Calculated properties

| Crystal | Space group | Functional | Result |
|---|---|---|---|
| LaMgZn₂ | Fm3̄m | r2SCAN | interband imaginary permittivity ε″ at 0.5 eV 1.7; interband imaginary permittivity ε″ at 0.75 eV 9.2; interband imaginary permittivity ε″ at 1 eV 21; interband imaginary permittivity ε″ at 1.25 eV 29; interband imaginary permittivity ε″ at 1.5 eV 36; interband imaginary permittivity ε″ at 2 eV 20 |
| P₂SrZn | Pnma | r2SCAN | interband imaginary permittivity ε″ at 3 eV 7.6; interband imaginary permittivity ε″ at 5 eV 14 |
| Al₃Ge₂Hf₂ | C2/m | r2SCAN | interband imaginary permittivity ε″ at 0.5 eV 41; interband imaginary permittivity ε″ at 0.75 eV 39; interband imaginary permittivity ε″ at 1 eV 37; interband imaginary permittivity ε″ at 1.25 eV 28; interband imaginary permittivity ε″ at 1.5 eV 31; interband imaginary permittivity ε″ at 2 eV 28 |
| CuLa₂Pt₄Zn₃ | P4̄m2 | r2SCAN | interband imaginary permittivity ε″ at 0.5 eV 54; interband imaginary permittivity ε″ at 0.75 eV 54; interband imaginary permittivity ε″ at 1 eV 49; interband imaginary permittivity ε″ at 1.25 eV 32; interband imaginary permittivity ε″ at 1.5 eV 22; interband imaginary permittivity ε″ at 2 eV 14 |
| Ba₃GaInSi₂ | Imm2 | r2SCAN | interband imaginary permittivity ε″ at 3 eV 14; interband imaginary permittivity ε″ at 5 eV 5.9 |
| Y4ZnSe2S | P2/m | r2SCAN | interband imaginary permittivity ε″ at 3 eV 5.5; interband imaginary permittivity ε″ at 5 eV 4.8 |
| B₁₀PtY₂ | Pbam | r2SCAN | interband imaginary permittivity ε″ at 3 eV 9.8; interband imaginary permittivity ε″ at 5 eV 7.7 |
| As₂PtSr | P2/m | r2SCAN | interband imaginary permittivity ε″ at 0.5 eV 3.9; interband imaginary permittivity ε″ at 0.75 eV 3.7; interband imaginary permittivity ε″ at 1 eV 4.5; interband imaginary permittivity ε″ at 1.25 eV 6.8; interband imaginary permittivity ε″ at 1.5 eV 16; interband imaginary permittivity ε″ at 2 eV 17 |
| half-Heusler PdSbYb | - | r2SCAN | interband imaginary permittivity ε″ at 3 eV 12; interband imaginary permittivity ε″ at 5 eV 11 |
| Zr4Ni2H9 | P-1 | r2SCAN | interband imaginary permittivity ε″ at 0.5 eV 60; interband imaginary permittivity ε″ at 0.75 eV 35; interband imaginary permittivity ε″ at 1 eV 27; interband imaginary permittivity ε″ at 1.25 eV 23; interband imaginary permittivity ε″ at 1.5 eV 21; interband imaginary permittivity ε″ at 2 eV 17 |
| Bi₄Pt₂Sr | P4₂/mnm | r2SCAN+rVV10 | interband imaginary permittivity ε″ at 0.5 eV 48; interband imaginary permittivity ε″ at 0.75 eV 54; interband imaginary permittivity ε″ at 1 eV 43; interband imaginary permittivity ε″ at 1.25 eV 33; interband imaginary permittivity ε″ at 1.5 eV 32; interband imaginary permittivity ε″ at 2 eV 23 |
| Au₄InLa₂Sn₃ | P4̄m2 | r2SCAN | interband imaginary permittivity ε″ at 0.5 eV 53; interband imaginary permittivity ε″ at 0.75 eV 30; interband imaginary permittivity ε″ at 1 eV 20; interband imaginary permittivity ε″ at 1.25 eV 19; interband imaginary permittivity ε″ at 1.5 eV 20; interband imaginary permittivity ε″ at 2 eV 22 |